reaction PhEt* + O* → cyclo[C(CH2CH2)CHCHCHCHCH]* + OH* on Ru(10-15), PhEt: ethylbenzene
functional: RPBE//rev-vdW-DF2
remark: not checked against measurements
reaction energy (each species adsorbed separately): 0.04 eV

splitting of Mo(CH₂CHCH₂)(CO)* into co-products Mo(CH₂CHCH₂)* and CO* on the (321) face of molybdenum
functional: optB88-vdW//rev-vdW-DF2
remark: this method puts whole depositions too far uphill
reaction energy (each species adsorbed separately): 0.35 eV